Simulation summary

CoV in #221, (1 1 0) face, thickness t = 10.1 Å / N12 (remark: doubtful: it includes the strain energy of another functional's geometry) / surface energy σ: 2.49 J m⁻²
TaRuGe in #187, (112̄0) face, thickness t = 4.3 Å / r2SCAN+rVV10 (remark: doubtful: it includes the strain energy of another functional's geometry) / surface energy σ: 2.36 J m⁻²